Simulation summary

crystal & symmetry & theory & result \\
\hline
La$_{2}$Pt$_{3}$ & Immm, No. 71 & r2SCAN & mean interband ε2 from 800 to 2500 nm 21 \\
Ca$_{8}$Pt$_{2}$Sb & C2/m, No. 12 & r2SCAN & electrons per atom (filled shells, Pt 5d) 9.5; band centre from the Fermi level (filled shells, Pt 5d) -3.19 eV; electrons per atom (filled shells, Sb 5s) 1.9; band centre from the Fermi level (filled shells, Sb 5s) -9.47 eV; electrons per atom (filled shells, Sb 5p) 4.9; band centre from the Fermi level (filled shells, Sb 5p) -2.68 eV \\
Ca(BH4)2 & P42/m & r2SCAN & electron density of states mass 2.5 m_e; effective density of conduction states at 300 K 1e+20 per cm³; distance to the next conduction band 0.04 eV; hole mass 1.2 m_e; hole density of states mass 1.1 m_e; effective density of valence states at 300 K 3.1e+19 per cm³ \\
Tb$_{2}$Ni$_{2}$Zn & Immm, No. 71 & r2SCAN & elastic constant (C44) 20.1 GPa; elastic constant (C55) 32.5 GPa; elastic constant (C66) 50.4 GPa \\
L12 U$_{3}$Si & - & r2SCAN & mean Bader basin volume (U) 19.7 Å³; mean Bader basin volume (Si) 17.5 Å³ \\
CePtSi2 & Cmcm & r2SCAN & mean Bader basin volume (Ce) 20.3 Å³; mean Bader basin volume (Pt) 24.2 Å³; mean Bader basin volume (Si) 15.8 Å³ \\
La$_{3}$Rh$_{4}$As$_{4}$ & Immm, No. 71 & r2SCAN & mean interband ε2 from 800 to 2500 nm 22 \\
LaPtSb & P63mc & r²SCAN+rVV10 & unscreened plasma energy of free electrons 1.77 eV; least unscreened plasma energy over polarisations 1.12 eV; lowest plasmon 12.88 eV; sunlight absorbed by an opaque piece 52 %; daylight through a 10 nm film 32 %; width of hyperbolic range 0.00 eV \\
MgCrF$_{5}$ & P2$_{1}$/c, No. 14 & r²SCAN+U & electrons per atom (filled shells, Cr 3d) 3.8; band centre from the valence band top (filled shells, Cr 3d) -2.24 eV; electrons per atom (filled shells, F 2p) 5.7; band centre from the valence band top (filled shells, F 2p) -3.82 eV \\
Cs₂La₂US₆ & C2/m & r²SCAN+rVV10 & energy above hull 32 meV/atom; cohesive energy 5.21 eV/atom; density 4.32 g/cm³; formation energy with spin-orbit coupling -2.077 eV/atom \\
C9H6N6 & P-1 & r²SCAN+rVV10 & formation energy 0.08 eV/atom \\
BaCu4Ga2 & I4/mcm & r2SCAN & interband ε2 (0.5 eV) 99; interband ε2 (0.75 eV) 43; interband ε2 (1 eV) 27; interband ε2 (1.25 eV) 20; interband ε2 (1.5 eV) 14; interband ε2 (2 eV) 9.6 \\
alpha-quartz-type FePO$_{4}$ & P3$_{1}$21, No. 152 & r²SCAN+U & elastic constant (C11) 42.3 GPa; elastic constant (C12) 13.5 GPa; elastic constant (C13) 13.8 GPa; elastic constant (C33) 68.7 GPa; elastic constant (C44) 23.1 GPa; elastic constant (C14) 5.3 GPa \\
PrTaO$_{4}$ & P2$_{1}$/c, No. 14 & r2SCAN & distance to the next valence band 0.00 eV \\
CePu$_{2}$H$_{8}$ & Immm, No. 71 & r2SCAN & mean Bader charge (Ce) 1.75 e; mean Bader charge (Pu) 1.61 e; mean Bader charge (H) -0.62 e \\
Y$_{3}$Rh$_{6}$Si$_{5}$ & Pmmn, No. 59 & r2SCAN & volume 16.8 Å³/atom \\